Simulation summary

Compound, Case, Method, Remark, Optical permittivity perpendicular to c, Optical permittivity along c
wz-Al0.67Sc0.33N with a cation-site Lu concentration of 8.33%, "cell and ions relaxed to zero stress, single Al28Sc16Lu4N48 SQS cell", hybrid DFT (HSE06), the same calculation in r2SCAN+rVV10 missed its lab check, 4.89, 5.10
"wz-GaN with Sc on 16.7% of all cation sites, ordered into alternate cation layers along c", "no applied stress or strain, modeled with a Ga40Sc8N48 cell", hybrid DFT (HSE06), the same calculation in r2SCAN+rVV10 missed its lab check, 5.27, 5.35
wurtzite AlN with Mg on 8.33% of the cation sites and Si on 8.33% of the cation sites, "(0001) film at -3% biaxial strain, one quasi-random Al40Mg4Si4N48 cell", DFT (r2SCAN), the same calculation in r2SCAN+rVV10 missed its lab check, 4.14, 4.41
"wurtzite AlN alloyed with Zn and Ti at 12.5% and 12.5% of the cation sites, respectively", "cell and ions relaxed to zero stress, single Al36Zn6Ti6N48 SQS cell", DFT (PBEsol), the same calculation in r2SCAN+rVV10 missed its lab check, 5.45, 5.92
wurtzite ZnO with Li on 4.17% of the cation sites and B on 4.17% of the cation sites, "stress-free, one quasi-random Zn44Li2B2O48 cell", DFT-LDA, the same calculation in r2SCAN+rVV10 missed its lab check, 4.75, 4.81
"wurtzite GaN alloyed with Mg and Zr at 8.33% and 8.33% of the cation sites, respectively", "(0001) layer biaxially strained by +2%, one Ga40Mg4Zr4N48 quasirandom cell, no configurational averaging", DFT-LDA, the same calculation in r2SCAN+rVV10 missed its lab check, 6.09, 6.20
wz-GaN with a cation-site Lu concentration of 25%, "cell and ions relaxed to zero stress, single Ga36Lu12N48 SQS cell", r2SCAN+rVV10, this method missed its lab check, 5.74, 5.87
"wurtzite GaN alloyed with Zn and W at 6.25% and 2.08% of the cation sites, respectively", "cell and ions relaxed to zero stress, single Ga44Zn3WN48 SQS cell", DFT (PBEsol), the same calculation in r2SCAN+rVV10 missed its lab check, 6.11, 6.38
wz-ZnO with a cation-site Be concentration of 8.33%, "(0001) layer biaxially strained by +1%, one Zn44Be4O48 quasirandom cell, no configurational averaging", DFT (PBEsol), the same calculation in r2SCAN+rVV10 missed its lab check, 4.86, 4.90
"wurtzite AlN alloyed with Ca and Si at 8.33% and 8.33% of the cation sites, respectively", "(0001) layer biaxially strained by 0%, one Al40Ca4Si4N48 quasirandom cell, no configurational averaging", r2SCAN+rVV10, this method missed its lab check, 4.35, 4.52
wz-GaN with a cation-site In concentration of 33.3%, "cell and ions relaxed to zero stress, single Ga32In16N48 SQS cell", DFT-LDA, the same calculation in r2SCAN+rVV10 missed its lab check, 6.55, 6.76
wz-ZnO with a cation-site Be concentration of 33.3%, "cell and ions relaxed to zero stress, single Zn32Be16O48 SQS cell", hybrid DFT (HSE06), the same calculation in r2SCAN+rVV10 missed its lab check, 3.47, 3.54